First-principles data

Pt1 S1 Te1 [No. 12], neutral point defect Pt_Te, 36-atom cell by HSE12 => density of states within about 0.4 eV of the Fermi level 0.108 states/eV per atom
La3 P1 Se2 [No. 71], neutral point defect V_La (site 1 of 2), 30-atom cell, from the pure elements by HSE06 (remark: doubtful: it includes the strain energy of another functional's geometry) => formation energy 3.0 eV
rock-salt tantalum carbide, point defect Rh_Ta, 1 in 16 by r²SCAN => density of states within about 0.4 eV of the Fermi level 0.340 states/eV per atom
HfNb2Al2 [P4/mbm], Hg substituting for Al, 1 in 12 by HSE06 => density of states within about 0.4 eV of the Fermi level 0.525 states/eV per atom
yttrium zinc nitride (Y₃ZnN) [No. 63] by LDA (remark: doubtful: it includes the strain energy of another functional's geometry) => formation energy -1.0 eV per atom
TaW3S4Se4 [Pmm2], neutral Se-on-S antisite (next to 1 Ta and 2 W), 24-atom cell, from the pure elements by MACE-MPA-0 (machine-learned potential) (remark: doubtful: it includes the strain energy of another functional's geometry) => formation energy 0.4 eV
La₂YPt₂ intermetallic [No. 127], neutral point defect Oᵢ, 30-atom cell by v2-sregTM => density of states within about 0.4 eV of the Fermi level 0.908 states/eV per atom
Mg₃ZnIn intermetallic [No. 12], (001) surface, 9.3 Å film by PET-OMat-S (machine-learned potential) => surface energy 0.5 J/m²
FrLiWO4 [I-4], neutral Fr vacancy, 28-atom cell by SCAN => net spin moment of the cell 1 μB, largest spin moment on one atom 0.080 μB
MgTiGa2 [P4/mmm] by HSE06 => density of states within about 0.4 eV of the Fermi level 0.301 states/eV per atom
niobium molybdenum nitride (Nb₂MoN₃) [No. 187], point defect O_N (site 2 of 3), 1 in 24 by HSE06 (remark: doubtful: the cell isn't fully relaxed) => density of states within about 0.4 eV of the Fermi level 0.349 states/eV per atom
LaRuSn intermetallic [No. 12] by GGA-PBEsol => formation energy -0.6 eV per atom
TiTa intermetallic [No. 129], (001) surface, 19.3 Å film by GGA-PBEsol => work function 3.4 eV
Ti₂NbAl₃ intermetallic [No. 164], (112̄0) surface, 4.5 Å film by GGA-PBEsol => work function 4.1 eV
ScNiSn intermetallic [No. 216], (110) surface, 8.6 Å film by vdW-DF-cx => work function 3.8 eV
(112̄0) Cd3 Mg1 S2 Se2 surface [No. 160], 8.4 Å film by AM05 => electron affinity 3.8 eV